DFT results

With PBEsol, we obtain for Si: the Si(001) surface with 2 P and 2 H added, structure 852613 an energy from the start of -3.11 eV.